Computed values

ωB97M-V/C-PCM//B3LYP-D4 run on aqueous oxidation of the Si-P bond of Si(OH)3-PH2 (a cluster model of phosphorus-doped silicon) by HO2⁻, explicit solvation by 3 extra waters, 1 molar etchant, oxidation in more than one elementary step (remark: this method missed its lab check) finished: ΔG(separated reactants → product complex) at 25 °C = -435.2 kJ mol⁻¹
ωB97M-V/C-PCM//B3LYP-D4 run on aqueous Si(GeH3)(OH)2-GeH3 + HF2⁻ reaction (Si–Ge cleavage, SiGe cluster model), 6 additional explicit water molecules, 1 M etchant, associative mechanism (remark: this method missed its lab check) finished: ΔG(separated reactants → product complex) at 25 °C = -84.1 kJ mol⁻¹